* SrCaYBiO6 in P-1, (1-10) surface: r2SCAN surface energy γ 1.17 J m-2
* orthorhombic Hf₃ZnN (hafnium zinc nitride) in Cmcm, (011) facet: r2SCAN surface energy γ 2.09 J m-2
* CdAlSbS in R3m, (01-15) surface: r2SCAN+rVV10 (remark: may be polar) surface energy γ 0.79 J m-2
* tetragonal WMn₂Ni₉ intermetallic in P4/mmm, (100) facet: r2SCAN surface energy γ 2.60 J m-2